Computed values

Q: What does revPBE+D3 give for In4AsPSb2 (Pm, no. 6) (-1% uniaxial strain along [100])?
A: The calculated bandgap is 0.00 eV.